{"compound": "Ge2C3", "space_group": "#12", "method": "vdW-DF3-opt2", "theoretical band gap [eV]": 0.49}
{"compound": "W3MnB8", "space_group": "#69", "method": "r2SCAN+rVV10", "remark": "not the ground state", "density of states within about 0.4 eV of the Fermi level [states/eV per atom]": 0.368, "spin polarisation near the Fermi level [%]": 9.48, "largest spin moment on one atom [μB]": 3.687}